formula  space group  system  method  remark  result
hexagonal La2O3  P-3m1  interstitial H next to interstitial H, charge 0, C2h symmetry, local vibrational mode: the 4th highest of 4, a hindered rotation of H2, far from harmonic  r2SCAN meta-GGA  -  ω_harm 685 cm⁻¹
Si(110) covered with hydrogen except at the reacting site  -  band of the Si-H stretch of SiH bonded to three Si (one mode per cell) beside the reacting site before the step SnH4(g) → SnH3* + H* (at two bonded surface atoms (bare Si and bare Si)), 1.3 nm² cell  r2SCAN+rVV10  -  harmonic vibrational wavenumber ν̃ 2140 cm⁻¹; anharmonic frequency (Morse estimate) 2059 cm⁻¹; harmonic frequency ω of the deuterated analog (D for H) 1539 cm⁻¹
β-Si3N4(0001) with 6.0 NH2 and 6.0 NH per nm²  -  band of the bend of NH bonded to two Si (mixed with the antisymmetric Si-N stretch of NH bonded to two Si; the higher in wavenumber of 2 such; 2 modes per cell) at the reacting site after the step N-H* + HfCl4 → N-HfCl3* + HCl, 1.5 nm² cell  r2SCAN+rVV10  such values missed their lab check in r2SCAN+rVV10; the product may have lower forms  intensity-weighted centroid of the harmonic frequencies 1164 cm⁻¹; harmonic frequency ω of the deuterated analog (D for H) 1008 cm⁻¹
molybdenite (MoS2)  P63/mmc, hexagonal  complex formed by an O dopant on a S site and a P dopant on a S site, 2H polytype, at the measured lattice, charge -1, C3v symmetry, local vibrational mode: the highest of 3  RPBE  -  ω_harm 532 cm⁻¹
pristine α-Al2O3(0001)  -  band of the rock of CH3 bonded to Si (mixed with the antisymmetric Si-C stretch of CH3 bonded to Si; the 3rd highest in wavenumber of 4 such; one mode per cell) at the reacting site after the step SiMe3Cl → SiMe3* + Cl*, 1.4 nm² cell  r2SCAN+rVV10  such values missed their lab check in r2SCAN+rVV10; other bonds also changed, which the equation doesn't show; the product may have lower forms  harmonic vibrational wavenumber ν̃ 753 cm⁻¹
H–Ge(100)(2×1) with one Ge–H bond per dimer atom  -  band of the N-C stretch of CH2 bonded to C and N (mixed with the C-C stretch of CH3 bonded to C; the lower in wavenumber of 2 such; one mode per cell) at the reacting site after the step Ge-H* + Hf(NEtMe)4 → Ge-NEtMe* + HfH(NEtMe)3, 1.3 nm² cell  r2SCAN+rVV10  the product may have lower forms  harmonic vibrational wavenumber ν̃ 885 cm⁻¹; harmonic frequency ω of the deuterated analog (D for H) 742 cm⁻¹
α-cristobalite SiO2(101) with 4.9 single silanols per nm²  -  band of the symmetric Hf-Cl stretch of Cl bonded to Hf (one mode per cell) at the reacting site after the step Zn-O-H* + HfCl4 → Zn-O-HfCl3* + HCl (earlier: ZnMe2 binds at O-H and loses Me as CH4, then H2O replaces the grafted group's Me with OH, releasing CH4), 1.6 nm² cell  rev-vdW-DF2  such values missed their lab check in r2SCAN+rVV10; the product may have lower forms; less sure, as it couples to atoms that were held  harmonic vibrational wavenumber ν̃ 357 cm⁻¹
gallium nitride GaN  -  complex formed by a B dopant on a Ga site and a Mn dopant on a Ga site, charge 0, C1 symmetry, local vibrational mode: the 2nd highest of 9  r2SCAN meta-GGA  may lie within the host's longitudinal optical band  ω_harm 755 cm⁻¹; harmonic local-mode frequency with boron-10 substituted for the defect's boron-11 atom 769 cm⁻¹
cubic Y2O3  Ia-3  N on O's site next to Si on Y's site, charge +2, C1 symmetry, local vibrational mode: the 2nd highest of 5  PBEsol at r2SCAN's lattice  its lab check passed, but had no case like this  ω_harm 785 cm⁻¹
3C-CSi  F-43m, cubic  N in an interstitial position, 3C polytype, charge 0, C2v symmetry, local vibrational mode: the highest of 4, mainly a stretch of C-N  HSE06 at r2SCAN's lattice  -  ω_harm 1348 cm⁻¹
hydroxylated m-HfO2(-111) with 2.3 terminal and 2.3 bridging OH groups per nm²  -  band of the bend of OH bonded to two Hf (the 6th highest in wavenumber of 7 such; 2 modes per cell) at the reacting site before the step O-H* + O-Hf(OH)3* → (O)2Hf(OH)2* + H2O (earlier: HfCl4 binds at O-H and loses Cl as HCl, then H2O replaces the grafted group's Cl with OH, releasing HCl (three times)), 1.3 nm² cell  r2SCAN+rVV10  such values missed their lab check in r2SCAN+rVV10  intensity-weighted centroid of the harmonic frequencies 640 cm⁻¹
bare Ru(0001)  -  band of the umbrella of CH3 bonded to C (4 modes per cell) at the reacting site after the step SiH3(NiPr2) → SiH3* + NiPr2*, 1.0 nm² cell  DFT (PBEsol)  such values missed their lab check in r2SCAN+rVV10; the product may have lower forms  intensity-weighted centroid of the harmonic frequencies 1312 cm⁻¹
pristine Mo(110) slab  -  band of the antisymmetric deformation of CH3 bonded to C (the lower in wavenumber of 2 such; one mode per cell) at the reacting site after the step ZnEt2 → ZnEt* + Et*, 1.1 nm² cell  rev-vdW-DF2  such values missed their lab check in r2SCAN+rVV10; the product may have lower forms  harmonic vibrational wavenumber ν̃ 1298 cm⁻¹
pristine Ir(111) slab  -  band of the umbrella of CH3 bonded to Si (2 modes per cell) at the reacting site after the step SiMe3* → SiMe2* + Me* (earlier: SiMe3(NMe2) dissociates at its bond to NMe2), 1.0 nm² cell  rev-vdW-DF2  such values missed their lab check in r2SCAN+rVV10; the product may have lower forms  intensity-weighted centroid of the harmonic frequencies 1213 cm⁻¹
bare Rh(111)  -  band of the in-plane vibration of H bonded to three Rh (8 modes per cell) at the reacting site after the step SiH3* → SiH2* + H* (earlier: SiH4 dissociates at its bond to H), 1.0 nm² cell  r2SCAN+rVV10  such values missed their lab check in r2SCAN+rVV10; two H had left the Si atom beforehand, which the equation doesn't show; the product may have lower forms  intensity-weighted centroid of the harmonic frequencies 808 cm⁻¹; harmonic frequency ω of the deuterated analog (D for H) 572 cm⁻¹